crystal	symmetry	theory	remark	energy of mixing from SnO2 and SiO2 in the I-4 structure [meV/atom]
ordered Sn<sub>0.5</sub>Si<sub>0.5</sub>O<sub>2</sub>	#1	HSE06 hybrid DFT	doubtful: it includes the strain energy of another functional's geometry	2.788
ordered Sn<sub>0.25</sub>Si<sub>0.75</sub>O<sub>2</sub>	#1	DFT (PBEsol)	doubtful: the cell and its end members may not have kept one structure	13.49
ordered Sn<sub>0.75</sub>Si<sub>0.25</sub>O<sub>2</sub>	#5	HSE06 hybrid DFT	doubtful: it includes the strain energy of another functional's geometry	7.338